diamond-cubic germanium; PBEsol; mean lattice thermal conductivity at 300 K 51.63 W/(m K); mean lattice thermal conductivity at 300 K with a single isotope of each element 57.31 W/(m K) [experimental value: thermal conductivity 63 W/(m K)]
chalcopyrite cadmium germanium phosphide (I-42d), -1% uniaxial strain along [001]; PBEsol (remark: without LO-TO splitting); top optical phonon 380 cm⁻¹
rhombohedral In$_2$BiS (R-3m); PBEsol; calculated band gap 0.00 eV
cubic Pb$_6$SiO$_8$ (F-43m); r2SCAN; hole mass (harmonic mean over directions) 2.168 m_e